Computed values

1. I2 stacking fault on (0001) in a random wurtzite Ga0.75In0.25N alloy, neglecting segregation: PBEsol on r²SCAN geometries (remark: the same calculation in r2SCAN missed its lab check) excess energy of the fault per unit area 48.0 mJ/m²